Q: What does DFT-PBEsol give for VMoN₂ in P3̄m1, no. 164 ((0001)-plane biaxial strain: +2.4%)?
A: The density of states within about 0.2 eV of the Fermi level is 0.489 states/eV per atom, the mean Fermi velocity is 4.666 10⁵ m/s, the energy relative to the unstrained cell is 22.53 meV/atom and the mean in-plane stress, positive in tension is 15.98 GPa.